Computed values

According to PBEsol, AlAuMn₂ (Pmmm) ((001) plane strained biaxially by +1.5%, remaining dimensions unchanged) has a ⟨d_NN⟩ of 2.652 Å, a distance from gold to the closest atom in its first coordination shell of 2.711 Å and a maximum distance from Au to its first-shell neighbors of 2.844 Å.